Calculated properties

Crystal & Symmetry & System & Theory & Surface energy [J/m2] \\
\hline
rhombohedral In6IrO12 & R-3, No. 148 & (21-31) facet & DFT (r2SCAN) & 1.0 \\